Simulation summary

GaAl3As4 (P-43m), Al self-interstitial by r2SCAN with HSE06 band edges (remark: further charges may be stable) -> zero-phonon line for electron capture in charge state +3 1.12 eV, relaxation energy E_rel (electron capture, initial charge +3) 0.08 eV, average phonon energy for electron capture in charge state +3 28 meV, PL peak position for radiative electron capture by the +3 charge state 1.04 eV, PL band width W(300 K) for electron capture by the +3 state 0.16 eV
zinc-blende BP (F-43m), B vacancy by HSE06 hybrid DFT (remark: further charges may be stable) -> zero-phonon line for electron capture in charge state 0 1.13 eV, relaxation energy E_rel (electron capture, initial charge 0) 0.14 eV, average phonon energy for electron capture in charge state 0 73 meV, PL peak position for radiative electron capture by the 0 charge state 0.99 eV, PL band width W(300 K) for electron capture by the 0 state 0.25 eV
K4B10O15(OH)4 (C2/c), H-site vacancy, 8f (0.17, 0.09, 0.85) by r2SCAN with HSE06 band edges -> zero-phonon line for electron capture in charge state 0 4.99 eV
delafossite CuRhO2 (R-3m), Rh self-interstitial by r2SCAN with HSE06 band edges -> ZPL energy for hole capture by the 0 charge state 1.15 eV, lattice relaxation energy for hole capture by the 0 charge state 0.03 eV, peak photon energy emitted if hole capture by the 0 charge state is radiative 1.12 eV, spectral width of the emission at T = 300 K (h⁺ capture, initial q = 0) 0.10 eV
Si, Se on a lattice site by HSE06 hybrid DFT (remark: further charges may be stable) -> zero-phonon line for electron capture in charge state +2 0.67 eV, relaxation energy E_rel (electron capture, initial charge +2) 0.08 eV, average phonon energy for electron capture in charge state +2 42 meV, PL peak position for radiative electron capture by the +2 charge state 0.59 eV, PL band width W(300 K) for electron capture by the +2 state 0.17 eV
MgCd3Te4 (I-42m), Cd self-interstitial by r2SCAN+rVV10 with HSE06 band edges (remark: further charges may be stable) -> ZPL energy for hole capture by the 0 charge state 1.46 eV, lattice relaxation energy for hole capture by the 0 charge state 0.23 eV, avg. phonon energy (h⁺ capture at q = 0) 17 meV, peak photon energy emitted if hole capture by the 0 charge state is radiative 1.23 eV, spectral width of the emission at T = 300 K (h⁺ capture, initial q = 0) 0.26 eV
CsTa3O6(SeO3)2 (P-3m1), Cl at the O position, Wyckoff site 6i, x = 0.49, y = 0.51, z = 0.82 by r2SCAN with HSE06 band edges -> ZPL energy for hole capture by the 0 charge state 3.18 eV, lattice relaxation energy for hole capture by the 0 charge state 1.77 eV, avg. phonon energy (h⁺ capture at q = 0) 42 meV, classical NMP hole-capture barrier (initial charge state 0) 0.28 eV, peak photon energy emitted if hole capture by the 0 charge state is radiative 1.40 eV, spectral width of the emission at T = 300 K (h⁺ capture, initial q = 0) 0.78 eV
brannerite-type ZnV2O6 (C2/m), Mo at the vanadium position by DD-RSH-CAM (remark: further charges may be stable) -> ZPL energy for hole capture by the 0 charge state 3.09 eV, classical NMP hole-capture barrier (initial charge state 0) 0.76 eV, peak photon energy emitted if hole capture by the 0 charge state is radiative 1.90 eV
h-BN, Ba at the B position by r2SCAN+rVV10 with HSE06 band edges -> zero-phonon line for electron capture in charge state 0 3.12 eV, relaxation energy E_rel (electron capture, initial charge 0) 0.74 eV, average phonon energy for electron capture in charge state 0 103 meV, classical barrier for electron capture by multiphonon emission at a center of charge 0 1.91 eV, PL peak position for radiative electron capture by the 0 charge state 2.38 eV, PL band width W(300 K) for electron capture by the 0 state 0.66 eV
Ba2Sn3O8 (C2/m), Ba on the Sn site, Wyck. 4h, x/a = 0, y/b = 0.26, z/c = 0.5 by r2SCAN with HSE06 band edges (remark: further charges may be stable) -> zero-phonon line for electron capture in charge state -1 2.02 eV, relaxation energy E_rel (electron capture, initial charge -1) 1.21 eV, average phonon energy for electron capture in charge state -1 51 meV, lower bound on the electron–phonon coupling strength (Huang–Rhys S) for electron capture at defect charge -1 23.9, classical barrier for electron capture by multiphonon emission at a center of charge -1 0.14 eV, PL peak position for radiative electron capture by the -1 charge state 0.81 eV
3C-SiC, interstitial B by r2SCAN with HSE06 band edges (remark: further charges may be stable) -> ZPL energy for hole capture by the +2 charge state 1.39 eV
Y3ScO6 (R-3), O self-interstitial by HSE06 hybrid DFT -> zero-phonon line for electron capture in charge state +1 5.34 eV